polar orthorhombic (Pca21) Hf0.5Zr0.5O2 with Ca on 3.12% of the cation sites and compensating vacancies on 1.56% of the O sites, clamped to the polar phase's (111) plane at -3% biaxial strain, in its own lowest orientation, one quasi-random Zr16Hf15CaO63 cell / r²SCAN+rVV10 / effective number of nearest neighbors of O 3.4 / average bond length of O 2.117 Å
hydroxylated α-cristobalite SiO₂(101) (single silanols, 4.9 OH/nm²), gain peak (mostly the antisymmetric C-H stretch of CH3 bonded to C) in the infrared difference spectrum (after less before, reacting groups only, field normal to the surface, 20 cm-1 line width) of the step O-H* + Hf(NEtMe)4 → O-Hf(NEtMe)3* + HNEtMe, simulation cell of 1.6 nm² / r²SCAN+rVV10 (remark: such values missed their lab check in r2SCAN+rVV10; the product may have lower forms) / harmonic vibrational wavenumber ν̃ 3092 cm-1
pristine CoSi₂(111) terminated by a complete Si–Co–Si triple layer, surface Si atom (bonded to 3 Co and 2 Si, and to O of the adsorbate; 0.1 Å below the adsorbate-free surface's top heavy atom) beside intact adsorbed OH, surface coverage 0.91 nm⁻² / r²SCAN+rVV10 / d_min(Si–Co) 2.21 Å / longest Si–Co bond length 2.36 Å / length of the shortest silicon–silicon bond 2.55 Å / longest Si–Si bond 2.61 Å / bond length between surface Si and adsorbate O 1.71 Å
bare amorphous InGaZnO4, intact adsorbed hexafluorobutadiene, coverage 0.86 per nm² / r²SCAN on r²SCAN+rVV10 geometries (remark: one small patch, and a learned potential made the glass; a bond of the surface opens) / ΔVL on adsorption with respect to the adsorbate-free substrate 0.51 eV
the reaction HCOOH* → HCOO* + H* on Ir(111) / optB88-vdW//rev-vdW-DF2 (remark: the same calculation in rev-vdW-DF2 missed its lab check) / activation barrier relative to the adsorbed reactant 0.37 eV / apparent activation energy relative to the gas-phase reactant -0.38 eV
the reaction SiH4* → SiH3* + H* on Co/Si-terminated CoSi(100) precovered with 8.5 Cl per nm², 1.17 nm² cell / RPBE//rev-vdW-DF2 (remark: the surface itself rearranges) / ETS − E(separately adsorbed products) 0.68 eV / apparent activation energy relative to the gas-phase reactant 1.76 eV
zinc-blende Ge₀.₅Si₀.₅ [F4̄3m, cubic], point defect Ca_Si, ordered structure, charge state -2, off-center Ca, free-carrier scattering neglected, defect concentration 1 × 10²⁰ cm⁻³ / HSE06 (partly with r²SCAN force constants) + T-matrix and Boltzmann transport (remark: the same calculation in r2SCAN missed its lab check on dopants that give free carriers; from a small supercell, whose images affect the defect strongly; the real, disordered material conducts heat much less well) / κL (300 K, defect mass perturbation only) 128 W m-1 K-1 / κL (300 K, defect IFC perturbation only) 35.4 W m-1 K-1
the gas-phase dissociative ionization e⁻ + TiHCl → TiCl + H⁺ + 2 e⁻ / r²SCAN-D4//ωB97X-D3(BJ) (remark: not checked against measurements) / thermochemical threshold at 0 K 16.29 eV
monoclinic HfO₂ [P2₁/c, monoclinic], Hᵢ-Ti_Hf, minimum-energy configuration at every charge state / r2SCAN meta-GGA (remark: not checked against measurements) / relaxation volume ΔV_rel of the +1 charge state, Fermi energy at the valence band edge -3.1 Å3 / charge-state +1 relaxation volume, Fermi level pinned to the conduction band edge -2.3 Å3 / slope of defect formation energy vs. (001) biaxial tensile strain, charge state +1, Fermi level at VBM 81 meV/% / strain derivative of the defect formation energy under uniaxial tension along [100], charge state +1, Fermi level at the VBM 43 meV/%
reaction Al(CH3CH(CH2)CH3)2(CH2CHCH2)* → Al(CH3CH(CH2)CH3)2* + CH2CHCH2* on Al/Rh-terminated RhAl(110) / harmonic transition-state theory on RPBE//rev-vdW-DF2 (remark: the barrier may be far too high, as the path may not begin at the reactant's lowest pose; the path may not begin at the reactant's pose; no saddle was found on the path) / log10 of the reverse rate coefficient in s⁻¹ per surface site at 300 °C, for unit coverages of the reacting species 5.8 / log10 of the fraction of gas-phase collisions with the surface that lead to reaction at 300 °C -3.9
one H atom captured in an O vacancy in a-InGaZnO_x (In:Ga:Zn = 1:3:2), mean value over the sites / r²SCAN + transition-state theory (remark: a learned potential made the glass; not checked against measurements) / log10 rate constant (s⁻¹) at 100 °C for transfer of H from metal to oxygen forming OH, lowest-barrier path, charge state +1 -1.8 / log10 rate constant (s⁻¹) at 250 °C for transfer of H from metal to oxygen forming OH, lowest-barrier path, charge state +1 2.5 / log10 rate constant (s⁻¹) at 400 °C for transfer of H from metal to oxygen forming OH, lowest-barrier path, charge state +1 4.9
Al [Fm3̄m, cubic], suspended (111)-oriented film, 2.3 nm in thickness,, conduction along [12̄1] at 300 K, 10 atomic planes thick / PBEsol on rescaled r²SCAN geometries (remark: not checked against measurements) / ballistic conductance per unit width at E − EF = -0.2 eV 36.3 G₀/nm / ballistic conductance per unit width at E − EF = -0.1 eV 37.1 G₀/nm / ballistic conductance per unit width at E − EF = +0.1 eV 35.6 G₀/nm / ballistic conductance per unit width at E − EF = +0.2 eV 38.1 G₀/nm
m-ZrO₂, point defect Mnᵢ / r²SCAN with HSE06 band edges (remark: a lower state may be missing; less sure for a partly filled d or f shell; an unsure finite-size correction; the host's gap may be too narrow) / (4+/3+) thermodynamic transition level above the valence band edge 0.73 eV / (4+/3+) thermodynamic transition level below the conduction band edge 4.48 eV
isolated neutral B–Os diatomic system, most stable electronic state found / scalar-relativistic r²SCAN / E_HOMO at R = 0.2 Å -3.12 eV / E_HOMO at R = 0.25 Å -3.14 eV / E_HOMO at R = 0.3 Å -3.18 eV / E_HOMO at R = 0.35 Å -3.28 eV / E_HOMO at R = 0.4 Å -3.42 eV / E_HOMO at R = 0.45 Å -3.52 eV
gas-phase dissociative electron attachment e⁻ + ZnH(tBu) → ZnH⁻ + tBu / PBE0-D3(BJ)//ωB97X-D3(BJ) (remark: not checked against measurements) / thermochemical threshold at 0 K 1.57 eV
amorphous oxide of In and Ga in the atomic ratio 1:5, O atom (bonded to 3 Ga; 3.43 Å from the defect) at interstitial H (charge -1; as H on metal; nearest metals Ga at 1.6 Å, Ga at 2.6 Å, Ga at 3.1 Å, Ga at 3.2 Å and Ga at 3.3 Å) / r2SCAN meta-GGA (remark: not checked against measurements; a learned potential made the glass; usually not the lowest form at this charge; without the cell's charged background, about 0.2 eV higher per unit of positive charge; with the core hole its sign may differ) / initial-state oxygen 1s core-electron binding energy minus its mean value in the film without defects -0.84 eV / O 1s BE shift (initial state only, same atom, defective minus pristine) -0.49 eV